Computed values

SrPdPb3 (I4mm), on the lattice of SrPdSn3
functional: AM05
remark: doubtful
D(E) averaged from about 0.2 eV below to about 0.2 eV above EF: 0.318 states/eV per atom

Pd3Al (Pm-3m)
functional: N12-SX
D(E) averaged from about 0.2 eV below to about 0.2 eV above EF: 0.512 states/eV per atom
mean Fermi velocity ⟨vF⟩: 6.013 10⁵ m/s

Cs2TaCl6 (P-3m1), on the lattice of Cs2TaBr6
functional: DFT-PBEsol
D(E) averaged from about 0.2 eV below to about 0.2 eV above EF: 1.296 states/eV per atom

Mo3Pt5 (Pmm2)
functional: DFT-HSE06
D(E) averaged from about 0.2 eV below to about 0.2 eV above EF: 0.614 states/eV per atom

La2AsBi (P4/mmm), on the lattice of Y2AsBi
functional: DFT-PBEsol
D(E) averaged from about 0.2 eV below to about 0.2 eV above EF: 0.138 states/eV per atom
Hill shear modulus: 43.13 GPa
VRH Young's modulus: 114.9 GPa
elastic constant C11: 173.6 GPa
elastic constant C12: 140.2 GPa
elastic constant C13: 27.97 GPa

LaAsSb (P4/nmm)
functional: DFT (LDA)
remark: doubtful
D(E) averaged from about 0.2 eV below to about 0.2 eV above EF: 0.730 states/eV per atom

Fe2PtNi3 (P4/mmm), -1.6% biaxial strain in the (001) plane
functional: DFT-PBEsol
D(E) averaged from about 0.2 eV below to about 0.2 eV above EF: 1.002 states/eV per atom
spin polarisation near the Fermi level: -45.84 %
largest local spin magnetic moment μ_spin: 2.625 Bohr magnetons
E(ε) − E(0): 5.709 meV atom⁻¹
average in-plane stress (tensile positive): -5.410 GPa

CoNiPd2 (P-6m2)
functional: DFT-HSE06
D(E) averaged from about 0.2 eV below to about 0.2 eV above EF: 0.436 states/eV per atom
spin polarisation near the Fermi level: -41.53 %
largest local spin magnetic moment μ_spin: 2.458 Bohr magnetons

Ag7Cu (C2/m)
functional: vdW-DF-cx
D(E) averaged from about 0.2 eV below to about 0.2 eV above EF: 0.256 states/eV per atom

CdPbPSb (I212121)
functional: OFR2
D(E) averaged from about 0.2 eV below to about 0.2 eV above EF: 0.095 states/eV per atom

Cs2MoBr5I (I4mm), on the lattice of Rb2MoBr5I
functional: DFT-PBEsol
D(E) averaged from about 0.2 eV below to about 0.2 eV above EF: 0.607 states/eV per atom
spin polarisation near the Fermi level: 100 %
largest local spin magnetic moment μ_spin: 1.589 Bohr magnetons

Nb3MoN4 (P-6m2), +1.5% biaxial strain in the (0001) plane, other dimensions held
functional: DFT (LDA)
D(E) averaged from about 0.2 eV below to about 0.2 eV above EF: 0.296 states/eV per atom